First-principles data

Q: What does PBE give for Al3 Ga1 In2 N6 (space group P3m1)?
A: The calculated direct band gap is 1.024 eV.

Q: What does revPBE+D3(BJ) give for Mg5 O6 Zn1 (space group C2/m) (ε_biax = +1.5% in the (010) plane)?
A: The calculated direct band gap is 3.367 eV.

Task: estimate the revPBE result for Cd1 Hg1 S1 Se1 (space group Pmm2) (remark: doubtful: the gap is so narrow that the bands may be crossed or inverted).
Answer: calculated direct band gap 0.075 eV

Task: estimate the GW (G₀W₀@PBE) result for Al1 Ba1 H1 Si1 (space group P3m1) (remark: doubtful: the step to a band edge, which was taken from another method's bands, may not hold here).
Answer: calculated direct band gap 1.450 eV

Task: estimate the HSE06@PBE result for Cd1 O4 Sn2 Zn1 (space group P4mm) (at 1.5 GPa).
Answer: calculated direct band gap 1.713 eV

Task: estimate the PBE+D3(BJ) result for WMoO4 (space group Cm) (at 2 GPa).
Answer: calculated direct band gap 1.334 eV

Q: What does LAK give for Al3 La2 Lu1 O9 (space group Cmmm) (at 1.5 GPa)?
A: The calculated direct band gap is 4.326 eV.

Task: estimate the PBE result for Cd3 Hg1 S4 (space group P3m1) (in the unit cell of HgZn3S4).
Answer: calculated direct band gap 0.858 eV